| Crystal | System | Theory | Remark | Log10 of the reaction probability per collision from the gas (300 °C, if the layer doesn't block it) |
|---|---|---|---|---|
| step 1,3-cyclohexadiene* → cyclo[CH2CHCHCHCHCH]* + H* on Mo(110) bearing a precoverage of 5.3 I atoms per nm² | 1.12 nm² cell, chd: 1,3-cyclohexadiene | harmonic transition-state theory on r2SCAN+rVV10//rev-vdW-DF2 | the same calculation in rev-vdW-DF2 missed its lab check on clean surfaces' barriers; the layer rearranges into a higher form than its reference, and a lower one may exist; any barrier to entering the layer is left out; may be too fast, as any rise to the separated fragments isn't counted | -1.3 |
| dissociation of adsorbed (CH3)2NNH2 into adsorbed CH3N(CH2)NH2 and H on CH3-precovered Ru(0001) (5.9 CH3 per nm²) | simulation cell of 1.02 nm² in the surface plane | harmonic transition-state theory on rev-vdW-DF2 | this method missed its lab check on clean surfaces' barriers; any barrier to entering the layer is left out; may be too fast, as any rise to the separated fragments isn't counted | -1.5 |